Calculated properties

Formula, Symmetry, System, Theory, Mean lateral strain ε_lat [%]
InSbSSe2, P3m1, +0.5% uniaxial strain along [11-20], r2SCAN+D3(BJ), -0.165
hexagonal tungsten disilicide, "P6₂22, #180", -1.6% uniaxial strain parallel to [11̄00], r²SCAN, 0.313